r²SCAN+rVV10 gives a Cl atom (bonded to As of the surface) of reacted Cl2 (split into Cl (on In) and Cl (on As)) on bare In0.5Ga0.5As(110) (coverage 0.69 per nm²) (remark: the alloy is an ordered stand-in; other products may be lower) a chlorine–arsenic bond distance to the surface of 2.22 Å and a z coordinate relative to the highest non-hydrogen atom of the slab without adsorbate of 1.0 Å.